InGaB2As4 (Cm); r²SCAN-L; atomic volume: 19.1 Å³/atom
HfV (Pm-3m), spins parallel; LDA; calculated Eg: 0.00 eV
KH2PO3Se (Cm); PBEsol; θD from the mean sound velocity: 305.8 K; directional harmonic mean hole mass ⟨1/mh*⟩⁻¹: 4.064 m_e
Cu2SiTe3 (Cc); HSE06; atomic volume: 26.2 Å³/atom
HfTiPd2Ni2Al2 (Pmn21), ε_biax = -2% in the (001) plane; r²SCAN; average DOS within approximately ±0.4 eV of the Fermi level: 0.643 states/eV per atom; elastic strain energy: 3.964 meV per atom; ⟨σ∥⟩ (tension positive): -1.877 GPa
CrPt12Zn3 (P4/mmm); r²SCAN; calculated Eg: 0.00 eV
Ba2SeH2 (I4/mmm), +1.6% axial strain in the [100] direction; r²SCAN; calculated Eg: 2.44 eV
Pb3SnS2Se2 (Pmm2), +1% axial strain in the [100] direction; r²SCAN; calculated Eg^dir: 0.249 eV